Simulation summary

monoclinic SnTe$_{2}$S$_{6}$ in C2/m
functional: r²SCAN+rVV10
d$_{NN}$(Sn–S): 2.51 angstrom
d$_{NN}$(Te–S): 2.56 angstrom